Ag6Au5 (No. 12); r2SCAN; E_form -0.02 eV/atom
TaWIr2 (Pmma); r2SCAN; E_form -0.49 eV/atom
Fe17Ni12 (No. 217); r2SCAN; E_form -0.01 eV/atom
Cs3U2NpSe6 (C2/m); r²SCAN+rVV10; E_form -1.69 eV/atom